Simulation summary

We ran DFT-PBEsol on Ni2MnF6 [P42/mnm] and found that its energy of formation is -1.84 eV/atom.